First-principles data

[HSE06 (partly with r2SCAN force constants) + T-matrix and Boltzmann transport] ZnInGaO4 (space group R3m), P on Zn's site, ordered model, charge +3, no free-carrier scattering, 1e20 defects/cm³ (remark: the same calculation in r2SCAN missed its lab check on dopants that give free carriers; the real, disordered material conducts heat much less well): mean phonon-defect scattering rate from the mass change alone (1.5 THz) = 0.13 ns⁻¹
[HSE06 hybrid DFT] α-Al2O3 (space group R-3c, rhombohedral), vacancy–Hf complex (Va_Al–Hf_Al), charge +1, spin 3/2, about C1 symmetry, nucleus: O with 4 Al at 1.87 to 1.99 Å, 4.85 Å from the atom with the most spin (remark: the ground state is unsure): principal ¹⁷O hyperfine value (smallest in size) = -2.02 MHz, principal ¹⁷O hyperfine value (middle in size) = -2.18 MHz, principal ¹⁷O hyperfine value (largest in size) = -26.2 MHz, core-polarization part of the isotropic ¹⁷O hyperfine coupling = 6.57 MHz
[DFT (PBEsol)] AlAs (space group F-43m, cubic), under (001)[110] shear, all other stress components relaxed: true shear stress (at 35% shear strain) = 9.87 GPa
[r2SCAN+rVV10] α-cristobalite SiO2(101) with 4.9 single silanols per nm², reaction Zn-O-H* + AlMe3 → Zn-O-AlMe2* + CH4 (next cycle's ligand exchange; following O-H* + ZnMe2 → O-ZnMe* + CH4 and then O-ZnMe* + H2O → O-Zn(OH)* + CH4; the grafted Zn is bonded to one O and one OH of the surface), 1.63 nm² cell: length of the new Al-O bond in the product = 1.74 Å
[TASK on r2SCAN+rVV10 geometries] short-circuited Ru(0001)/wurtzite AlN(0001)/Ru(0001) capacitor, 8 cation planes thick, hcp Ru strained to fit the film, abrupt single-domain model, with 1/3 N removed for each outermost cation at its top interface, at the bottom electrode (remark: the same calculation in r2SCAN+rVV10 missed its lab check; includes any change in the interface's bonding): change in the electron barrier on polarization switching (pointing away from the electrode minus toward it) = -0.23 eV
[r2SCAN ΔSCF on r2SCAN+rVV10 geometries] amorphous Ta2O5 surface with OH at an areal density of 4.7 nm⁻², O atom (in C6H15O3Ti; bonded to H and Ti; accepting an H bond from O, donating an H bond to O) of the adsorbed product of the step O-Ti(OiPr)3* + H2O → O-Ti(OH)(OiPr)2* + iPrOH (earlier: Ti(OiPr)4 binds at O-H and loses OiPr as iPrOH), adsorbate coverage of 0.79 per nm² (remark: its lab check passed, but had no case like this; one small patch, and a learned potential made the glass; the surface is metastable, as it has a lower form; the product may have lower forms): core-level O 1s binding energy (from the vacuum level of the adsorbate-free surface, calibrated to one measured line) = 535.39 eV, core-level O 1s binding-energy shift (relative to the substrate's own line) = 0.15 eV, initial-state part of the O 1s shift (relative to the substrate's own line) = -0.53 eV, final-state (screening) part of the O 1s shift (relative to the substrate's own line) = 0.68 eV
[optB88-vdW//rev-vdW-DF2] elementary step PtF6* → PtF5* + F* on the H-precovered (2.5 per nm²) Si-terminated PtSi(011) surface, axes b < a < c, surface cell area 1.58 nm² (remark: the same calculation in rev-vdW-DF2 missed its lab check on clean surfaces' barriers; it may split as it lands; further bonds break past the saddle): activation barrier from the adsorbed reactant = 0.05 eV
[r2SCAN+rVV10] wurtzite Al0.67Sc0.33N with 8.33% Zn on the cation sublattice and 8.33% O on the anion sublattice, no applied stress, one quasirandom Al28Sc16Zn4N44O4 supercell, lowest-energy route found for polarity inversion of 48 f.u., path unconstrained: volume per cation site (at the transition state) = 23.04 Å³, c/a ratio (at the transition state) = 1.447, calculated band gap (at the transition state) = 2.56 eV
[r2SCAN meta-GGA] TiSi (space group Pnma, orthorhombic), Br interstitial (Br_i), most stable configuration, Br on the site of a displaced Si atom, 5 Ti and 2 Si neighboring Br, host Si left off lattice positions: vibrational energy ħω of Br in the fixed host (lowest of three modes) = 23 meV, vibrational energy ħω of Br in the fixed host (middle of three modes) = 25 meV, vibrational energy ħω of Br in the fixed host (highest of three modes) = 31 meV
[r2SCAN meta-GGA] Si-doped In2O3 (Ia-3, 4.8×10²⁰ cm⁻³, 1.56% of In sites substituted), periodic supercell, dopant charge state q = 0, site next to 6 O, undoped r2SCAN cell parameters, site point group -3, SOC not included (remark: not checked against measurements; another form is close in energy, and other methods may prefer it): band velocity relative to the undoped band's (corrected for the array's band folding, at the Fermi surface) = 1, spectral weight kept by the unfolded band (at the Fermi surface) = 98 %, share of the band on Si (at the Fermi surface) = 0.4 %, share of the band on the replaced atom before doping (at the Fermi surface) = 0.9 %
[r2SCAN+rVV10//rev-vdW-DF2] HCHO adsorbed on Ir(111) precovered with 1.9 hfac per nm², 1.61 nm² cell, hfac: hexafluoroacetylacetonate (remark: the same calculation in rev-vdW-DF2 missed its lab check on clean surfaces; an adsorbed state may be short-lived; the clean surface's cell may differ in width): change in adsorption energy from the clean surface (positive if weaker) = 0.02 eV
[r2SCAN with a full core hole] amorphous In-Ga-Zn oxide (In:Ga:Zn = 4:2:3), O atom (neighbours Ga at 1.93 Å (which has 3 O), Zn at 2.06 Å (5 O), In at 2.11 Å (6 O), In at 2.30 Å (6 O); 3.07 Å from the defect) at an O vacancy (charge 0; the missing O was bonded to 1 In, 1 Ga and 1 Zn; nearest metals Ga at 1.7 Å, Zn at 1.9 Å, In at 2.4 Å, Zn at 3.0 Å and Zn at 3.5 Å), 1 eV broadening, energy scale calibrated to ZnO's measured peak (remark: such values missed their lab check; a learned potential made the glass): onset of the O K-edge absorption (where the cross-section reaches 0.25 Mb) = 532.02 eV, centroid of the O K-edge absorption (over 528 to 548 eV) = 538.57 eV, peak energy of the O K-edge absorption (1st of 2 peaks) = 533.7 eV, peak energy of the O K-edge absorption (2nd of 2 peaks) = 538.2 eV
[DFT (PBEsol)] Cu(111) with no preadsorbed species, band of the bend of CH bonded to two C and Cu (the 5th highest in wavenumber of 8 such; one mode per cell) at the reacting site after the step RuCp2 → Ru(C5H5)* + C5H5*, cell area 0.9 nm² (remark: such values missed their lab check in r2SCAN+rVV10; the product may have lower forms): harmonic wavenumber = 816 cm-1
[r2SCAN ΔSCF on HSE06 geometries] GeO2 layer on the (111) surface of germanium, O atom (bonded to 2 Ge at 1.72 to 1.79 Å with an angle of 138°; 3.4 Å from the defect's centre; 0.5 Å into the amorphous GeO2 from the interface) at a Ge dangling bond (backed by three Ge) (charge -1; 0.5 Å into the Ge from the interface) in a stack (remark: atoms' shifts narrowly missed their lab check; one small model of the interface): core-level O 1s binding-energy shift (relative to the mean line inside the amorphous GeO2 without the defect) = -1.23 eV
[r2SCAN+rVV10] hydroxylated m-HfO2(-111) with 2.3 terminal and 2.3 bridging OH groups per nm², loss peak (mostly the O-H stretch of OH bonded to Hf) in the infrared difference spectrum (after less before, reacting groups only, field normal to the surface, 20 cm-1 line width) of the step O-H* + SiH3(NSi2H6) → O-SiH3* + disilazane, cell area 1.3 nm² (remark: such values missed their lab check in r2SCAN+rVV10; the product may have lower forms): harmonic wavenumber = 3809 cm-1
[r2SCAN meta-GGA] V2AlC (space group P63/mmc, hexagonal), vacancy-assisted La migration, on the Al sublattice, in a pair with one Al vacancy (remark: this method missed its lab check; may not be converged with the cell's size; diffusion in real samples may be far faster): activation energy of diffusion with equilibrium vacancies (against bulk Al) = 2.95 eV
[DFT (PBEsol)] Ga,P-codoped polar orthorhombic Hf0.5Zr0.5O2 (Pca2₁) with 3.12% Ga and 3.12% P on the cation sites, mechanically free, single Hf15Zr15GaPO64 SQS, monodomain, long axis as 1, polarization as 3, sign of P taken from the fluorite reference (remark: not checked against measurements): piezoelectric constant e33 = -1.42 C/m², piezoelectric constant e31 = -1.95 C/m², piezoelectric constant e32 = -1.76 C/m², piezoelectric constant e15 = -0.24 C/m², piezoelectric constant e24 = 0.75 C/m²
[PBEsol on HSE06 geometries] HfZrO4 (space group Pc, monoclinic), W–La complex (W_Hf–La_Zr), polar orthorhombic phase, Hf and Zr in alternate (001) planes, charge -3, spin 1, about C1 symmetry, nucleus: O with 2 Zr at 2.14 to 2.22 Å, 1 W at 2.21 Å and 1 Hf at 2.24 Å, 2.21 Å from the atom with the most spin: isotropic ¹⁷O hyperfine coupling a = -2.71 MHz, axial ¹⁷O hyperfine coupling b (A∥ = a + 2b) = 2.08 MHz, quadrupole coupling eQVzz/h of ¹⁷O = 1.29 MHz, net spin on the atom (in its Voronoi cell) = 0.076 electrons
[DD-r2SCAN] bixbyite Y2O3, H interstitial (H_i), spin magnetic moments of 0 and 1 μB in charge states +1 and 0, respectively (remark: one charge is never the lowest (negative U); such values missed their lab check): relaxation energy (charge +1, from the geometry of charge 0) = 1.43 eV, Huang Rhys factor (charge +1, from the geometry of charge 0) = 38, effective phonon energy (charge +1, along the +1/0 configuration coordinate) = 34 meV, effective phonon energy (charge 0, along the +1/0 configuration coordinate) = 34 meV
[RPBE at r2SCAN's lattice] wurtzite GaN (space group P63mc), S on N's site next to Zn on Ga's site, charge 0, Cs symmetry, local vibrational mode: the 3rd highest of 3, in a phonon gap (remark: its lab check passed, but had no case like this): harmonic wavenumber = 383 cm-1
[r2SCAN-D4/SMD//B3LYP-D4] the aqueous cleavage of the Si-N bond of Si(NHSiH3)(NH2)2-NH2 (a cluster model of silicon nitride) by H3PO4 with H3O⁺, 3 further explicit waters, etchant at 1 mol/L, its parts already together, associative path (remark: this method missed its lab check): Gibbs energy of the reactant complex relative to the separated reactants (25 °C) = -41.8 kJ/mol, Gibbs energy of the first transition state relative to the separated reactants (Si-O forms, 25 °C) = -24.6 kJ/mol, Gibbs energy of the first intermediate relative to the separated reactants (adduct, 25 °C) = -99.1 kJ/mol, Gibbs energy of the second intermediate relative to the separated reactants (adduct, 25 °C) = -97.9 kJ/mol, Gibbs energy of the second transition state relative to the separated reactants (Si-N breaks, 25 °C) = -64.7 kJ/mol, Gibbs energy of the product complex relative to the separated reactants (25 °C) = -165.8 kJ/mol
[r2SCAN meta-GGA] amorphous oxide of Ga and Zn in the atomic ratio 5:1, O atom (bonded to 2 Ga and 1 Zn; 3.19 Å from the defect) at interstitial H (charge -1; as H on metal; nearest metals Ga at 1.7 Å, Ga at 1.8 Å, Ga at 2.8 Å, Ga at 3.0 Å and Ga at 3.6 Å) (remark: such values missed their lab check; a learned potential made the glass; usually not the lowest form at this charge; includes a lasting rearrangement of the glass): quadrupole coupling C_Q of ¹⁷O = 5.12 MHz, field-gradient asymmetry η = 0.46
[optB88-vdW//rev-vdW-DF2] reaction Ti(N(CH3)2)2Cl2* → Ti(N(CH3)2)2Cl* + Cl* on Al-terminated γ-TiAl(110) precovered with 17.5 Al per nm², surface cell area 1.37 nm² (remark: the same calculation in rev-vdW-DF2 missed its lab check on clean surfaces' barriers): activation barrier from the adsorbed reactant = 0.23 eV, energy of the transition state relative to the gas-phase reactant = -1.41 eV, energy of the transition state less that on the clean surface, both relative to the gas = 0.43 eV
[PBEsol on rescaled RPBE geometries] Co (space group P63/mmc, hexagonal), He interstitial (He_i), ferromagnetic, most stable site, He taken from He gas (remark: not checked against measurements): solution energy (without zero-point energy) = 4.64 eV, solution energy (with zero-point energy from RPBE) = 4.73 eV
[r2SCAN+rVV10] Sc,V-codoped polar orthorhombic Hf0.5Zr0.5O2 (Pca2₁) with 9.38% Sc and 9.38% V on the cation sites, mechanically free, single Hf13Zr13Sc3V3O64 SQS, monodomain, long axis as 1, polarization as 3, sign of P taken from the fluorite reference (remark: not checked against measurements; uncertain, as one strain is very soft; functionals disagree widely): piezoelectric constant d33 = -2.9 pm/V
[HSE06 on r2SCAN geometries] a-InGaZnO (In:Ga:Zn = 2:3:1), O atom (bonded to 1 In and 2 Ga; 3.42 Å from the defect) at interstitial H (charge +1; as a hydroxyl; nearest metals Ga at 2.5 Å, Ga at 2.6 Å, Ga at 2.6 Å, Zn at 2.7 Å and In at 2.8 Å) (remark: such values missed their lab check; a learned potential made the glass): quadrupole coupling C_Q of ¹⁷O = 4.67 MHz
[rev-vdW-DF2] H2O* → OH* + H* on Ru(0001) at an hfac precoverage of 1.3 nm⁻², 1.59 nm² cell, hfac: hexafluoroacetylacetonate (remark: the barrier may be too high, as the path starts above the reactants' lowest state): O-H distance in the transition state (breaking bond) = 1.47 Å, magnitude of the transition state's imaginary frequency (rigid slab) = 1155 cm-1, net Bader charge on the adsorbate in the transition state = -0.32 e, zero-point correction to the forward barrier = -0.24 eV
[optB88-vdW on rev-vdW-DF2 geometries] bare (111)-oriented platinum surface, ordered monolayer of the alcohol C8H18O (R-OH → RO* + ½ H2, R = octyl), packing density 3.75 molecules/nm², 1 per supercell (remark: not checked against measurements): reaction energy per molecule (from the uncoated surface and the gas, negative if favourable) = -0.57 eV
[r2SCAN+rVV10//rev-vdW-DF2] reaction Cu(hfac)(cod)* → Cu(cyclo[CCH2CH2CHCHCH2CH2CH])(hfac)* + H* on Al-terminated θ-CuAl2(001) precovered with 13.7 H per nm², 1.83 nm² cell, cod: 1,5-cyclooctadiene, hfac: hexafluoroacetylacetonate (remark: the same calculation in rev-vdW-DF2 missed its lab check on clean surfaces' barriers; the barrier may be too high, as the path starts above the reactants' lowest state; the surface itself rearranges; the layer rearranges into a higher form than its reference, and a lower one may exist; may include a further rebuilding of the surface; a lower path, on which other bonds change too, may exist; it binds differently on the clean surface): energy of the transition state less that on the clean surface, both relative to the gas = 1.47 eV
[r2SCAN meta-GGA] W (space group Im-3m), ordered alloy with Pd on 1 of 16 W sites, neutral W15Pd cell of symmetry Pm-3m, in tension along [100], other stresses relaxed: strain energy (at 15% tensile strain) = 239.9 meV/atom, strain energy (at 17.5% tensile strain) = 293.9 meV/atom
[RPBE//rev-vdW-DF2] Rh(acac)2* + H* → Rh(acac)* + Hacac* on Rh(100), Hacac: acetylacetone (enol), acac: acetylacetonate (remark: the saddle is only one stage's, and another may be higher; DFT didn't follow the whole path): activation barrier from the separately adsorbed reactants = 0.91 eV
[RPBE//r2SCAN+rVV10] CuCl (110), reaction Cu* + Cl* + H2O(g) → Cu vacancy + Cu(OH)(g) + HCl(g) at a top Cu atom (originally bonded to 3 Cl), 1.60 nm² surface cell (remark: r2SCAN+rVV10 missed its lab check on which materials etch; the whole slab distorted, so it may not be the real surface): overall reaction energy per atom removed = 2.76 eV